DFT results

Compound & Space group & Case & Functional & Remark & Result \\
\hline
Pd$_{2}$S$_{3}$ & Pmmn, No. 59 & - & vdW-DF-cx & - & formation energy -0.39 eV/atom \\
Ba3Ru2NiO9 & P-3m1 & Re substituting for Ru, 1 in 4 & r2SCAN-L & not the ground state & net spin moment of the cell 11 μB; largest spin moment on one atom 1.801 μB \\
Li12TaBi3O16 & R3m & - & r2SCAN meta-GGA & - & formation energy -1.91 eV/atom \\
AuBiAs & P2$_{1}$3, No. 198 & - & OFR2 & - & density of states within about 0.4 eV of the Fermi level 0.440 states/eV per atom \\
Zr$_{8}$C$_{5}$N & Immm, No. 71 & - & MS1 & - & density of states within about 0.4 eV of the Fermi level 0.349 states/eV per atom \\
Sc$_{4}$PS$_{4}$ & I4/m, No. 87 & (1 1 0) face, 11.5 Å film & HSE06 hybrid DFT & doubtful: it includes the strain energy of another functional's geometry & surface energy 1.04 J/m2 \\
Y$_{2}$Pt$_{9}$Ag & P4/mmm, No. 123 & neutral Ag-on-Pt antisite defect (AgPt) (site 4 of 4), 24-atom cell, from the pure elements & r2SCAN meta-GGA & doubtful: it includes the strain energy of another functional's geometry & formation energy 0.29 eV \\
SrAgTaS$_{4}$ & P2$_{1}$/m, No. 11 & (1 0 0) face, 11.8 Å film & GAM & - & electron affinity 4.08 eV \\
VNi$_{6}$Si & P4/mmm, No. 123 & neutral vanadium-on-Ni antisite defect (next to 8 Ni, 2 Si and 2 V), 32-atom cell & r2SCAN+rVV10 & - & density of states within about 0.4 eV of the Fermi level 0.786 states/eV per atom \\
Ba2Sc2O5 & P4/mmm & Sr substituting for Ba (8-fold site), 1 in 8 & r2SCAN meta-GGA & - & lattice constant a 4.144 Å; lattice constant c 8.148 Å; mean distance from the doped site to its 8 nearest neighbours 2.675 Å; change in volume per atom -1.360 % \\
FeMnAl$_{2}$ & P4/mmm, No. 123 & - & PBEsol+DMFT & - & largest lasting moment of a d shell in the paramagnet 2.542 μB; largest instantaneous moment of a d shell 2.938 μB \\
Rb$_{2}$Ba$_{3}$Cu$_{2}$Sb$_{2}$S$_{10}$ & C2/m, No. 12 & neutral H at an interstitial site (H$_{i}$), 38-atom cell & vdW-DF-cx & doubtful: the run may have ended in a false, metastable or unconverged electronic or spin state & net spin moment of the cell 0.002 μB; largest spin moment on one atom 0.000 μB \\
HgS & Pmn2$_{1}$, No. 31 & (1 0 0) face, 3.8 Å film & CHGNet 0.3.0 (machine-learned potential) & - & surface energy 0.03 J/m2 \\
Hf2NbTe6 & - & sheet & r2SCAN+D3(BJ)-ATM & - & density of states within about 0.4 eV of the Fermi level 0.470 states/eV per atom \\
Ga$_{3}$Al$_{2}$P$_{3}$Sb$_{2}$ & Imm2, No. 44 & (1 0 0) face, 4.0 Å film & DFT (PBEsol) & - & ionization energy 5.42 eV \\
Cd$_{2}$Cu$_{3}$Si & P6$_{3}$/mmc, No. 194 & - & TM & doubtful: it includes the strain energy of another functional's geometry & formation energy -0.07 eV/atom \\
Mg$_{3}$IrGa$_{3}$Ge$_{2}$ & P31m, No. 157 & Al-on-Ge substitution (AlGe), 1 in 6 & vdW-DF2 & - & density of states within about 0.4 eV of the Fermi level 0.328 states/eV per atom \\
CuAu-type NbIr & - & Mo-on-Nb substitution (MoNb), 1 in 16 & r2SCAN+SOC & - & substitution energy 0.26 eV \\
TaNbMo$_{2}$ & P4/mmm, No. 123 & Hf-on-Ta substitution (HfTa), 1 in 8 & r2SCAN meta-GGA & - & lattice constant a 3.222 Å; lattice constant c 6.446 Å; mean distance from the doped site to its 8 nearest neighbours 2.822 Å; change in volume per atom 0.436 % \\
Rb2RuCl5Br & I4mm & - & WC & - & density of states within about 0.2 eV of the Fermi level 0.672 states/eV per atom; spin polarisation near the Fermi level -99.97 %; largest spin moment on one atom 1.411 μB \\
SrRhBi & P2$_{1}$/m, No. 11 & (1 0 0) face, 10.9 Å film & WC & - & density of states within about 0.2 eV of the Fermi level 0.470 states/eV per atom \\
Ta4AuC3 & P63/mmc & - & vdW-DF2 & - & density of states within about 0.4 eV of the Fermi level 0.397 states/eV per atom \\
Mg$_{2}$NiCu & Fm-3m, No. 225 & Au-on-Cu substitution (AuCu), 1 in 8 & DFT (PBEsol) & - & density of states within about 0.4 eV of the Fermi level 0.437 states/eV per atom \\
MgZr$_{3}$ & Pmmn, No. 59 & (0 0 1) face, 11.0 Å film & MS-B86bl & - & calculated band gap 0.00 eV \\
LaBiAl$_{2}$O$_{6}$ & R32, No. 155 & Sn-on-Bi substitution (SnBi), 1 in 4 & DFT (PBEsol) & - & calculated widest gap near the Fermi level 1.488 eV; calculated gap between filled and empty levels 0.022 eV \\
AuCoS$_{2}$ & R-3m, No. 166 & Rh-on-Co substitution (RhCo), 1 in 7 & r2SCAN meta-GGA & - & lattice constant a 3.385 Å; lattice constant c 20.72 Å; mean distance from the doped site to its 6 nearest neighbours 2.338 Å; change in volume per atom 1.870 % \\
Ca$_{2}$AgCu$_{4}$As$_{3}$ & P-4m2, No. 115 & neutral As vacancy (VAs) (4-fold site), 30-atom cell & AM05 & - & density of states within about 0.4 eV of the Fermi level 0.314 states/eV per atom \\
CaMg$_{4}$Sn$_{3}$ & P4/mmm, No. 123 & - & PET-MAD-S 1.6 (machine-learned potential) & - & shear modulus (Hill average) 16.77 GPa; Young's modulus (Hill average) 44.41 GPa; elastic constant C11 90.28 GPa; elastic constant C12 9.69 GPa; elastic constant C13 24.99 GPa; elastic constant C33 79.60 GPa \\
Hf$_{2}$Sn$_{2}$S$_{5}$Se$_{3}$ & P3m1, No. 156 & In-on-Sn substitution (InSn) (next to 3 S and 3 Se), 1 in 6 & rVV10 & - & calculated widest gap near the Fermi level 0.418 eV; calculated gap between filled and empty levels 0.000 eV \\
3R-CuAlO$_{2}$ & - & Pd-on-Al substitution (PdAl), 1 in 13 & vdW-DF2 & doubtful: it includes the strain energy of another functional's geometry & substitution energy 7.57 eV \\
Nb$_{2}$Mn$_{3}$Pt & R-3m, No. 166 & - & mBEEF & - & density of states within about 0.4 eV of the Fermi level 0.918 states/eV per atom \\
Zr$_{3}$Ga$_{5}$ & Cmcm, No. 63 & (1 1 0) face, 11.0 Å film & r2SCAN meta-GGA & - & calculated band gap 0.00 eV \\